Simulation summary

SevenNet-0 (machine-learned potential) run on ordered AgAuTe0.5Se0.5 in Amm2 (remark: without LO-TO splitting) finished: highest optical phonon frequency at Γ = 175 cm^-1
GFN1-xTB (tight binding) run on AlB7N8 in Pmm2 (remark: doubtful: it relaxed to a cell whose proportions differ from the given one's by over 8%) finished: cell volume per atom = 10.7 Å3/atom
GGA-PBE run on WTeO6 in R-3, +1% biaxial strain in the (0001) plane finished: unit-cell edge length a = 5.223 Å, unit cell dimension c = 13.19 Å, ρ_calc = 6.515 g/cm^3, average nearest-neighbor distance = 1.919 Å, smallest first-neighbour distance of tungsten = 1.918 Å, first-shell W bond distance (max.) = 1.918 Å
DFT-LDA run on ordered TaMoS3.5Se0.5 in P3m1, +1.5% biaxial strain in the (0001) plane, other dimensions held (remark: doubtful) finished: density of states within about 0.4 eV of the Fermi energy = 0.334 states/eV per atom